First-principles data

Calculations on Ba on Cs's site in Cs2CuVSe4 (Fddd) with the study of a defect (r²SCAN+rVV10, against HSE06's band edges) yield a mid-gap defect formation energy in the most favourable chemical-potential limit of 0.55 eV.
With r2SCAN meta-GGA, we obtain for the (01$\bar{1}$5) surface plane of rhombohedral V$_{4}$Mo$_{3}$Tc (R$\bar{3}$m) a surface energy σ of 3.21 J m-2.
With r²SCAN+rVV10, we obtain for tetragonal CsSiB$_{2}$ (I4/mmm) a magnetic moment of 0.00 Bohr magnetons per atom.
Calculations on orthorhombic Mg$_{3}$BeS$_{4}$ (Pmn2$_{1}$) with HSE06 hybrid DFT yield an average volume per atom of 20.4 A^3/atom.
Calculations on orthorhombic CsNbO$_{3}$ (Pbcm) with HSE06 hybrid DFT yield a theoretical E$_{g}$ (direct) of 5.62 eV and a theoretical band gap in the presence of spin-orbit coupling of 5.61 eV.
Calculations on cubic MnB$_{31}$N$_{32}$ (P$\bar{4}$3m) with r2SCAN meta-GGA yield a formation energy from the elements of -1.22 eV per atom.
Calculations on tetragonal Sr$_{8}$SiTe$_{5}$Br$_{2}$ (I4/mmm) with r²SCAN+rVV10 yield an average volume per atom of 35.6 A^3/atom.
Calculations on rhombohedral La$_{4}$C$_{9}$ (R3c) with HSE06 hybrid DFT yield a theoretical E$_{gap}$ of 1.05 eV.
Calculations on the (001) surface plane of orthorhombic LiCu$_{3}$ (Pmmn) with r2SCAN meta-GGA (remark: on (001), C next to Cu, O to Cu and Li) yield an E$_{a}$(CO$_{2}$* dissociation, r2SCAN) of 0.83 eV, a transition-state (TS) energy for CO$_{2}$ splitting at the r2SCAN level of -0.09 eV and a DFT-r2SCAN energy of side-by-side CO$_{2}$ dissociation products of -0.70 eV.
With DFT (PBEsol), we obtain for cubic YPtPb (F$\bar{4}$3m) a magnetic moment of 0.00 Bohr magnetons per atom.
Calculations on the (001) surface plane of tetragonal MgMn$_{2}$O$_{4}$ (alternative slab cut) with r2SCAN meta-GGA yield a surface energy σ of 0.92 J m-2.
With r²SCAN+rVV10, we obtain for the (311) surface plane of cubic VTc$_{2}$As (Fm$\bar{3}$m) a workfunction of 4.38 eV.